hexagonal CdGeLa (P6₃mc)
functional: PBE
density of states within about 0.2 eV of the Fermi level: 0.802 states/eV per atom

trigonal C₃Hf₂Ti (P-3m1)
functional: PBEsol
density of states within about 0.2 eV of the Fermi level: 0.146 states/eV per atom
shear modulus (Hill average): 184.3 GPa
Young's modulus (Hill average): 445.6 GPa
elastic constant C11: 495.7 GPa
elastic constant C12: 128.5 GPa
elastic constant C13: 142.4 GPa

rhombohedral C₂VZr (R3m), lattice fixed to that of ZrSiC₂
functional: PBEsol
density of states within about 0.2 eV of the Fermi level: 0.586 states/eV per atom
mean Fermi velocity: 2.803 10⁵ m/s

tetragonal CuLaSb₂ (P4/nmm)
functional: PBE
remark: doubtful: the k-mesh, or the interpolation on it, may be too coarse
density of states within about 0.2 eV of the Fermi level: 0.321 states/eV per atom